YScInN$_3$ [Imm2, No. 44]
functional: PBE
remark: doubtful: it includes the strain energy of another functional's geometry
formation energy from the elements: -1.3 eV atom⁻¹

Pb$_2$ZrVS$_6$ [P-3m1, No. 164]
functional: PBE
formation energy from the elements: -0.8 eV atom⁻¹